Computed values

According to PET-MAD-S 1.6 (machine-learned potential), MgSnO₂ (Pmm2) has an energy difference ΔE with respect to the Imma ordered configuration of 7.558 meV atom⁻¹.